compound  case  functional  remark  result
amorphous In-Ga-Zn oxide (In:Ga:Zn = 2:1:2)  H atom (neighbours In at 1.92 Å (which has 5 O), In at 2.01 Å (5 O); nearest O at 2.63 and 2.76 Å) at an O vacancy holding two H (charge +2; as one H on metal and a hydroxyl; the missing O was bonded to 2 In and 2 Zn; nearest metals In at 2.2 Å, In at 2.6 Å, Zn at 2.7 Å, Zn at 3.0 Å and In at 3.8 Å)  LAK on r2SCAN geometries  such values missed their lab check, which had only other elements; a learned potential made the glass; the structure isn't a minimum in HSE06; the sign means little, as η is near 1  ²H quadrupole coupling constant C_Q 0.031 MHz; asymmetry parameter of the nuclear quadrupole interaction 0.98
CH3 adsorbed on fluorinated monoclinic HfO2(-111), with 18.3 F per nm²  coverage 0.76 per nm², intact  r2SCAN+rVV10  not checked against measurements; the surface is metastable, as it has a lower form  adsorption energy, defined as E(adsorbate/surface) − E(surface) − E(free adsorbate) -0.32 eV